Calculated properties

When the reaction BCl2* → BCl* + Cl* (decomposition of an adsorbed fragment; the group's Cl moves to a surface Ge atom that is three or more bonds from its site, and its B atom bonds to a surface Ge atom that is bonded to its site) at neighbouring atoms of two dimers in one row (Ge-BCl2 and Ge-Cl) on (001)-(2×1) surface of Ge, clean away from the reaction site (2.56 nm² supercell) is calculated with rev-vdW-DF2//r²SCAN+rVV10 (remark: r2SCAN+rVV10 missed its lab check on barriers; other bonds change too), the reverse activation barrier Ea(rev) is 0.54 eV.

When the uncharged aqueous species [Sn(NO3)2(H2O)2] (roughly pentagonal pyramidal, singlet, ligand bound by 4 O; ligand, in any protonation state: nitrate) is calculated with ωB97M-V/SMD//B3LYP-D4 with 12 explicit outer waters, the total intrinsic atomic orbital (IAO) charge on the outer waters is 0.10 e.